DFT results

Within r2SCAN meta-GGA, CuAl3 in R-3m (remark: doubtful) is found to have a density of states within about 0.2 eV of the Fermi level of 0.347 states/eV per atom.
Within DFT (PBE), PbSi7C8 in R3m (remark: doubtful: it includes the strain energy of another functional's geometry) is found to have a formation energy of 0.08 eV/atom.